Computed values

AlBr2I surface species on an Al3Ti(110) slab with aluminum termination by rev-vdW-DF2 -> shortest Al-Ti distance (adsorbate Al, surface Ti) 2.71 Å, nearest-neighbour distance from adsorbate Al to surface Al 2.95 Å, shortest Br-Al distance (adsorbate Br, surface Al) 2.53 Å, internal Al-Br bond length of the adsorbate 2.56 Å, internal Al-I bond length of the adsorbate 2.61 Å
AlCpI adsorbed on Al-terminated γ-TiAl(110) by rev-vdW-DF2 -> shortest Al-Ti distance (adsorbate Al, surface Ti) 2.57 Å, nearest-neighbour distance from adsorbate Al to surface Al 2.79 Å, shortest I-Al distance (adsorbate I, surface Al) 2.79 Å, r_max(Al–C), adsorbate-internal bonds 2.54 Å, longest carbon-carbon bond length in the adsorbate 1.46 Å, internal Al-I bond length of the adsorbate 2.90 Å